Relaxed structures from a DFT study of the gas-phase protolysis Ta(CH3O)(CH3)2Cl2 + CH3OH → Ta(CH3O)2(CH3)Cl2 + CH4

They can include metastable forms and fragments. Learned potentials proposed many of the starting structures.

A free molecule (3 C, 2 Cl, 9 H, 1 O and 1 Ta atoms, singlet), relaxed in ωB97X-D3(BJ):
16
pbc="F F F"
Ta 0.121 0.382 0.987
C -1.881 0.759 0.311
H -2.486 1.274 1.072
H -1.786 1.446 -0.552
H -2.396 -0.155 -0.023
C 1.687 1.121 -0.283
H 2.234 0.316 -0.796
H 1.188 1.75 -1.045
H 2.392 1.766 0.262
C 0.06 -2.154 -1.01
H 0.237 -3.147 -0.567
H -0.932 -2.143 -1.49
H 0.832 -1.955 -1.771
O 0.116 -1.176 -0.011
Cl 0.055 2.548 1.903
Cl 0.559 -0.632 3.014

The reactants' complex (4 C, 2 Cl, 13 H, 2 O and 1 Ta atoms, singlet), relaxed in ωB97X-D3(BJ):
22
pbc="F F F"
Ta 0.2 -0.092 -0.354
C -1.111 1.303 0.759
H -0.584 1.891 1.527
H -1.999 0.824 1.205
H -1.494 2.022 0.013
C -1.75 -0.908 -0.895
H -1.617 -1.547 -1.786
H -2.494 -0.133 -1.134
H -2.157 -1.54 -0.088
C 1.157 1.696 -2.786
H 0.454 2.456 -3.161
H 1.553 1.112 -3.631
H 1.986 2.186 -2.251
O 0.484 0.836 -1.899
Cl 1.193 -2.198 -0.745
Cl 2.052 1.002 0.751
C 0.957 -1.753 2.488
H 1.863 -1.141 2.607
H 0.532 -2.023 3.465
H 1.193 -2.658 1.919
O -0.032 -1.029 1.73
H -0.385 -0.307 2.266
